DFT results

We ran HSE06 on Pt5Al [P-62m] and found that its incompressibility is 251 GPa.
We ran DD-r²SCANH on KLiTlTaSe4 [I222] and found that its calculated E$_{gap}$ is 3.35 eV.
We ran HSE06 on Y$_{3}$AgZn$_{2}$ intermetallic [P$\bar{3}$m1, No. 164] and found that its enthalpy of formation is -0.38 eV atom⁻¹.
We ran r²SCANh on the scandium cadmium aluminum oxide ScCd$_{3}$AlO$_{6}$ [R3m, No. 160] (under an applied pressure of 8 GPa) and found that its calculated E$_{gap}$ is 1.83 eV.